Task: estimate the r2SCAN meta-GGA result for Ni₃Y₃Sb₄ (I4̄3d).
Answer: Fermi-level DOS including spin-orbit effects 0.48 per eV per atom

Q: What does r2SCAN meta-GGA give for AlZnAu₂ (C2/m)?
A: The Fermi-level DOS including spin-orbit effects is 0.23 per eV per atom.